Compound	Case	Functional	Remark	Result
indium interfacial diffusion at the coincidence-lattice interface of Cu(111) against Ru(0001)	CSL-type match of 13:12 surface cells, in-plane rotation 16.1°, Ru strain -2.7% and -2.7%	RPBE	the same calculation in r2SCAN missed its lab check; an idealized interface	activation energy including any defect formation (along [-101]) 1.33 eV; activation energy including any defect formation (along [1-21]) 1.33 eV; activation energy in the easiest direction minus the bulk's -0.13 eV; activation energy in the easiest direction minus the bulk's, plus the segregation energy -0.50 eV
Ag diffusion along the bcc Mo Σ3[1-10](112) STGB	-	DFT-r2SCAN	this method missed its lab check	activation energy including any defect formation (along [1-10]) 3.92 eV; activation energy including any defect formation (along [11-1]) 3.75 eV; activation energy in the easiest direction minus the bulk's -0.21 eV; activation energy in the easiest direction minus the bulk's, plus the segregation energy -0.60 eV
H lattice diffusion in face-centred cubic Au	-	DFT-PBEsol	the same calculation in r2SCAN missed its lab check	activation energy including any defect formation 0.12 eV
Ti diffusion in bulk fcc Al	-	DFT-PBEsol	the same calculation in r2SCAN missed its lab check	activation energy including any defect formation 2.26 eV
platinum diffusion along the Σ5 (310)[001] symmetric tilt grain boundary in fcc rhodium	-	RPBE	the same calculation in r2SCAN missed its lab check; may depend on the cell's width	activation energy including any defect formation (along [001]) 1.44 eV; activation energy in the easiest direction minus the bulk's -1.92 eV; activation energy in the easiest direction minus the bulk's, plus the segregation energy -2.08 eV
Pd diffusion along the (11-22)[1-100] symmetric tilt grain boundary in hcp Ru	-	DFT-r2SCAN	this method missed its lab check	activation energy including any defect formation (along [1-100]) 4.22 eV; activation energy including any defect formation (along [11-2-3]) 3.45 eV; activation energy in the easiest direction minus the bulk's -1.52 eV; activation energy in the easiest direction minus the bulk's, plus the segregation energy -1.77 eV
C migration along the N-terminated Cu(111)/TiN(111) coincidence interface	4:3 surface unit cells, twist angle 30°, in-plane strain in TiN of -2.4% and -2.4%	DFT-PBEsol	the same calculation in r2SCAN missed its lab check; an idealized interface	activation energy including any defect formation (along [-101]) 1.17 eV; activation energy including any defect formation (along [1-21]) 1.17 eV; activation energy in the easiest direction minus the bulk's -0.03 eV; activation energy in the easiest direction minus the bulk's, plus the segregation energy -0.18 eV
Ru migration in bulk Ir	-	DFT-PBEsol	the same calculation in r2SCAN missed its lab check; not relaxed in its magnetic state	activation energy including any defect formation 4.90 eV